First-principles data

Calculations on Sc3NbRu4 (I4/mmm) with r2SCAN meta-GGA yield a mean imaginary part of the interband dielectric function from 800 to 2500 nm of 16.

With r2SCAN meta-GGA, we obtain for tetragonal Zr₅PtZn₄ (P4/mmm, tetragonal) a mean imaginary part of the interband dielectric function from 800 to 2500 nm of 35.

With r2SCAN meta-GGA, we obtain for Ba3Al2Ge2 (C2/m) a mean imaginary part of the interband dielectric function from 800 to 2500 nm of 14.

With r2SCAN meta-GGA, we obtain for orthorhombic HfCuGaAl (Pmmm, orthorhombic) a mean imaginary part of the interband dielectric function from 800 to 2500 nm of 20.

With r2SCAN meta-GGA, we obtain for Sc6P2Te3Se (C2/m) a mean imaginary part of the interband dielectric function from 800 to 2500 nm of 13.

Calculations on Th3B2C3 (P2/m) with r2SCAN meta-GGA yield a mean imaginary part of the interband dielectric function from 800 to 2500 nm of 20.

Calculations on hexagonal Zr₃Cu₃Al₂ (P6̄2m, hexagonal) with r2SCAN meta-GGA yield a mean imaginary part of the interband dielectric function from 800 to 2500 nm of 35.

Calculations on orthorhombic Pd₂ZrGe (Cmcm, orthorhombic) with r2SCAN meta-GGA yield a mean imaginary part of the interband dielectric function from 800 to 2500 nm of 24.

Calculations on orthorhombic Ca₂NiIrSn₄ (Amm2, orthorhombic) with r2SCAN meta-GGA yield a mean imaginary part of the interband dielectric function from 800 to 2500 nm of 25.

Calculations on tetragonal Zr₂Pt₂Cu₂InAl (P4̄m2, tetragonal) with r2SCAN meta-GGA yield a mean imaginary part of the interband dielectric function from 800 to 2500 nm of 21.

With r2SCAN meta-GGA, we obtain for SrCu2GeSi (I4mm) a mean imaginary part of the interband dielectric function from 800 to 2500 nm of 12.

Calculations on orthorhombic NbNiSe₅ (Cmcm, orthorhombic) with r2SCAN+rVV10 yield a mean imaginary part of the interband dielectric function from 800 to 2500 nm of 22.

With r2SCAN meta-GGA, we obtain for orthorhombic LaAuAl (Imm2, orthorhombic) a mean imaginary part of the interband dielectric function from 800 to 2500 nm of 35.

With r2SCAN meta-GGA, we obtain for hexagonal Mg₃IrIn₃Ge₂ (P6̄2m, hexagonal) a mean imaginary part of the interband dielectric function from 800 to 2500 nm of 17.

Calculations on orthorhombic BaGeP (Pmma, orthorhombic) with r2SCAN+rVV10 yield a mean imaginary part of the interband dielectric function from 800 to 2500 nm of 6.6.

Calculations on orthorhombic Sr₂Ag₂Sn₃ (Cmcm, orthorhombic) with r2SCAN meta-GGA yield a mean imaginary part of the interband dielectric function from 800 to 2500 nm of 14.

With r2SCAN meta-GGA, we obtain for orthorhombic Ta₂VSi₆ (C222, orthorhombic) a mean imaginary part of the interband dielectric function from 800 to 2500 nm of 17.

Calculations on hexagonal BaFe₂Ga₉ (P6/mmm, hexagonal) with r2SCAN meta-GGA yield a mean imaginary part of the interband dielectric function from 800 to 2500 nm of 31.

With r2SCAN meta-GGA, we obtain for La2MgCu3Ge4 (P-4m2) a mean imaginary part of the interband dielectric function from 800 to 2500 nm of 28.

Calculations on tetragonal YBiTe (I4/mmm, tetragonal) with r2SCAN+rVV10 yield a mean imaginary part of the interband dielectric function from 800 to 2500 nm of 6.9.

Calculations on La2AgZn4Ga3 (P-4m2) with r2SCAN meta-GGA yield a mean imaginary part of the interband dielectric function from 800 to 2500 nm of 33.

With r2SCAN meta-GGA, we obtain for Sc4PdZnAl2 (R-3m) a mean imaginary part of the interband dielectric function from 800 to 2500 nm of 24.

Calculations on CaNi2Al5 (Immm) with r2SCAN meta-GGA yield a mean imaginary part of the interband dielectric function from 800 to 2500 nm of 35.

Calculations on tetragonal CaMg₄Si₃ (P4/mmm, tetragonal) with r2SCAN meta-GGA yield a mean imaginary part of the interband dielectric function from 800 to 2500 nm of 2.9.